formula, symmetry, case, functional, remark, hole mass (harmonic mean over directions) [m_e]
ScLuSiGeO7, P1, -, r2SCAN, -, 2.591
Sb2O2BrI, P4mm, -, LDA, doubtful, 0.604
PbC2O4, P-1, "sheet, 1 layer", LDA, -, 2.198
massicot (PbO), -, "nanosheet, 1-layer slab", r²SCAN+rVV10, -, 1.552